{"compound": "SrFeN2", "space_group": "P21/c", "method": "PET-OMat-S (machine-learned potential)", "minimum optical phonon frequency ω_min at the Γ point (imaginary modes negative) [cm^-1]": 73.31}
{"compound": "Co8 Ge1", "space_group": "#139", "system": "neutral H in an interstitial position, 27-atom supercell, Co-rich conditions", "method": "BEEF-vdW", "remark": "doubtful: it includes the strain energy of another functional's geometry", "defect formation enthalpy ΔHf [eV]": 0.33}
{"compound": "Hf1 Ta1 Te6 Zr1", "space_group": "#8", "method": "HISS", "electronic DOS in a window of about ±0.4 eV centered on the Fermi energy [states/eV per atom]": 0.334}
{"compound": "Nb1 Pt1 Se6 Sn2 Te2", "space_group": "#2", "method": "r²SCAN+D3(BJ)", "electronic DOS in a window of about ±0.4 eV centered on the Fermi energy [states/eV per atom]": 0.356}